## interstitial F at the Σ3 (111)[1-10] symmetric tilt grain boundary in diamond-cubic Si, charge +1e, solute coverage 1/1.16 nm⁻²
DFT (PBEsol) results
remark: not checked against measurements; no finite-size charge correction
solute trapping energy at the most stable trap site relative to an interstitial site in bulk Si, negative if trapped: -0.05 eV